- Si-Br bond cleavage in Si(SiH3)3-Br (cluster model of halogen-etched Si) by aqueous OH⁻, 1 further explicit water, etchant at 1 mol/L, direct path with no adduct: ωB97M-V/SMD//B3LYP-D4 (remark: this method missed its lab check; with so few waters the separated reactants lie too high, so the etchant seems too reactive) electronic energy of the pre-reaction complex with respect to the separated reactants -19.1 kJ mol⁻¹, Eel(product complex) − Eel(separated reactants) -165.8 kJ mol⁻¹
- Si–O bond cleavage in SiF3-OSi(OH)3 (a cluster model of SiO2) by H3PO4 in aqueous solution, 1 further explicit water, etchant at 1 mol/L, associative path: ωB97M-V/SMD//B3LYP-D4 (remark: this method missed its lab check) electronic energy of the pre-reaction complex with respect to the separated reactants -55.7 kJ mol⁻¹, electronic energy of adduct IM1 with respect to the separated reactants -62.7 kJ mol⁻¹, TS2 electronic energy referenced to the free reactants (Si-O bond-forming step) -42.1 kJ mol⁻¹, E_elec rel. to isolated reactants (2nd intermediate, adduct) -52.6 kJ mol⁻¹, ΔEel of the H-transfer transition state TS3 vs. separated reactants -37.3 kJ mol⁻¹, relative electronic energy of intermediate 3 (adduct, separated reactants as zero) -42.6 kJ mol⁻¹
- the aqueous cleavage of the Ge-O bond of Ge(OH)F2-OSiH3 (a cluster model of SiGe's oxide) by HCl, 3 further explicit waters, etchant at 1 mol/L, its parts already together, associative path: ωB97M-V/SMD//B3LYP-D4 (remark: this method missed its lab check) electronic energy of the pre-reaction complex with respect to the separated reactants -37.2 kJ mol⁻¹, electronic energy of the Ge–Cl bond-forming first transition state with respect to the separated reactants -34.6 kJ mol⁻¹, electronic energy of adduct IM1 with respect to the separated reactants -78.3 kJ mol⁻¹, ΔE(TS2) relative to separated reactants, Ge-O bond formation with H transfer -47.1 kJ mol⁻¹, E_elec rel. to isolated reactants (2nd intermediate, adduct) -89.2 kJ mol⁻¹, ΔE(TS3) vs. separated reactants (2 H transfers) -59.1 kJ mol⁻¹
- Ga–N bond cleavage in GaCl2(H2O)-NHGa(OH)2(H2O) (a cluster model of GaN) by HCl in aqueous solution, 3 further explicit waters, etchant at 1 mol/L, its parts already together, a path on which the metal first binds the new group: ωB97M-V/SMD//B3LYP-D4 (remark: this method missed its lab check; includes the metal's uptake of water; the metal may hold too few waters; forms with a further bridge, which can be much lower, were left out) electronic energy of the pre-reaction complex with respect to the separated reactants -85.8 kJ mol⁻¹, electronic energy of the Ga–Cl bond-forming first transition state with respect to the separated reactants -60.6 kJ mol⁻¹, electronic energy of the intermediate (bond intact, new non-water ligand on the metal) relative to separated reactants -94.5 kJ mol⁻¹, relative electronic energy of TS2 (Ga-N scission, separated reactants as zero) -30.3 kJ mol⁻¹, Eel(product complex) − Eel(separated reactants) -111.3 kJ mol⁻¹